DFT results

A C atom (bonded to 3 H and C; one of 2 alike) of intact adsorbed HNEt2 on surface-hydroxylated m-HfO2(-111) (2.3 OH_t and 2.3 OH_br per nm²) (coverage = 0.76/nm2) was studied in HSE06 ΔSCF on r2SCAN+rVV10 geometries (remark: not checked against measurements), where its core-level C 1s binding-energy shift (relative to C bonded to 3 H and C in gaseous HNEt2) equals -0.85 eV.

The band of the bend of OH bonded to Si (mixed with the Si-O stretch of OH bonded to Si; motion of the slab's own bonds; the lower in wavenumber of 2 such; one mode per cell) at the reacting site before the step Hf-O-H* + SiMe3(NMe2) → Hf-O-SiMe3* + HNMe2 (earlier: HfCl4 binds at O-H and loses Cl as HCl, then H2O replaces the grafted group's Cl with OH, releasing HCl (three times)) on hydroxylated α-cristobalite SiO2(101) (single silanols, 4.9 OH/nm²) (supercell cross-section 1.6 nm²) was studied in GGA-PBEsol (remark: not checked against measurements; rough, from few k-points), where its integrated IR absorption intensity per cell, summed over both in-plane polarisations equals 70 km/mol.